Computed values

compound	space group	case	method	magnetization M [μ_B/atom]
Li4Cr3AlO8	C2	-	PBE+U	0.19
Ni2ZnO4	Fd-3m	-	LDA	0.28
WMnSb2	P-3m1	-	GGA-PBE	0.46
Ni2PtPd2Fe5	P4mm	-	rSCAN	1.76
Ni3Ti4NaO12	Im-3	-	r²SCAN	0.25
NiCu2Se3	P-6m2	-	HSE	0.25
SnVSSe3	-	2D sheet	revPBE	0.13
HfVSSe3	P3m1	+2% uniaxial strain along [11-20]	r²SCAN+rVV10	0.18
TiRuSr2O6	P4/mmm	at 8 GPa	LAK	0.20
NdB6	Pm-3m	-	r²SCAN	0.52
Sn2V	P6_422	+3.6% uniaxial strain along [0001]	r²SCAN+rVV10	0.33
Ni7Co2Fe3	Amm2	+1% uniaxial strain along [001]	GGA-PBEsol	1.30